Task: estimate the r2SCAN+D3(BJ) result for a two-dimensional structure of LiTlCl4 (C2/m, #12) (2 ML) (remark: doubtful).
Answer: mh* (harmonic average over directions) 1.453 m0

Q: What does PBEsol give for Mn7P4 (P-6m2, #187)?
A: The average DOS within approximately ±0.4 eV of the Fermi level is 0.831 states/eV per atom, the spin polarization around the Fermi energy is 1.03 % and the max. atomic spin moment ms is 3.410 Bohr magnetons.

Task: estimate the r²SCAN result for Y5Bi4S (I4/m, #87).
Answer: atomic volume 30 A^3/atom

Q: What does r²SCAN give for sulfur incorporated on the tellurium sublattice (next to 4 Cd) in ordered Cd0.6Hg0.4Te (Cm, #8) (1 out of 15)?
A: The substitution energy E_sub is -0.3 eV.

Q: What does r2SCAN+rVV10 give for barium incorporated on the rubidium sublattice (site 3 of 3) in Rb3KZn2Ge2 (Pm, #6) (1 out of 12)?
A: The substitution energy E_sub is -0.3 eV.

Q: What does rVV10 give for Ge2SbTe2Se (Pm, #6)?
A: The atomic volume is 30 A^3/atom.

Q: What does optB88-vdW give for a two-dimensional structure of WSTe (Pm, #6) (1 ML)?
A: The ionization potential (IP) is 5.0 eV.

Q: What does r²SCAN give for a neutral tin-on-cadmium antisite in rhombohedral CdSnO3 (40-atom supercell, referenced to the pure elements)?
A: The E_form is 1.1 eV.

Task: estimate the PBEsol result for the (110) surface of Sr3In2As4 (C2/m) (12.1 Å film).
Answer: ionization potential (IP) 3.7 eV

Task: estimate the HSE06 result for a neutral Cu interstitial in Sr4PbO5 (I4) (30-atom cell).
Answer: computed maximum bandgap in the neighbourhood of the Fermi energy 1.290 eV, computed electronic gap between occupied and empty levels 1.096 eV, net spin magnetisation per cell 1 Bohr magnetons and max. atomic spin moment ms 0.119 Bohr magnetons

Task: estimate the PBEsol+DMFT result for Cr2Ag2SbS6 (C2/m, #12).
Answer: largest local d moment surviving at long times in the paramagnet 2.925 Bohr magnetons and largest equal-time local magnetic moment of any d shell 3.179 Bohr magnetons

Q: What does r²SCAN give for hafnium incorporated on the scandium sublattice in MgLaSc2Pd4 (R-3m, #166) (1 out of 8)?
A: The cell parameter a is 4.559 angstrom, the unit cell dimension c is 26.47 angstrom, the mean distance between the dopant and its 7 nearest neighbours is 2.746 angstrom and the ΔV/V (per-atom volumes) is 0.194 %.